DFT results

ordered Ni3Ge0.5Si0.5 (113) [P4/mmm], no spin; r2SCAN meta-GGA; surface energy: 2.17 J/m2
kesterite-type CZTS (101); r2SCAN+rVV10; surface energy: 0.67 J/m2
FeAl8Si7O28 [P1], (1-11) surface; r2SCAN meta-GGA; surface energy: 1.07 J/m2
Sn4TeS3 [Pm], (001) surface; r2SCAN+rVV10; surface energy: 0.26 J/m2
Nb6AlSn [Pm-3], (110) surface; r2SCAN meta-GGA; surface energy: 2.22 J/m2
Mg7NiIn8F40 (122) [P-1]; r2SCAN meta-GGA; surface energy: 0.65 J/m2
LaNb2Ge2 (001) [I4/mmm]; r2SCAN meta-GGA; surface energy: 1.58 J/m2
Y2InGe2 (301) [P4/mbm]; r2SCAN meta-GGA; surface energy: 0.94 J/m2
Hf2AgN (021) [Cmcm]; r2SCAN meta-GGA; surface energy: 2.03 J/m2
Pt5Ge2 (102) [P4/mmm]; r2SCAN meta-GGA; surface energy: 1.28 J/m2
ordered TiGe0.25Si1.75 (101) [I2_12_12_1]; r2SCAN meta-GGA; surface energy: 1.92 J/m2
Y2MgSe4 [Fd-3m], (100) surface; r2SCAN meta-GGA (remark: may be polar); surface energy: 0.72 J/m2
Cd8InAl7Sb8Te8 [P1], (-411) surface; r2SCAN meta-GGA; surface energy: 0.42 J/m2
TlAu31S16 (02-21) [R-3m]; r2SCAN meta-GGA; surface energy: 0.47 J/m2
Bi4As3Te (10-2) [Pm]; RPBE; surface energy: 0.10 J/m2
Hf3AlN (010) [Cmcm]; r2SCAN meta-GGA; surface energy: 2.26 J/m2